Computed values

1. Zn2SSe [P3m1], neutral Zn interstitial, 36-atom cell, from the pure elements: PET-OMat-S (machine-learned potential) energy of formation 2.56 eV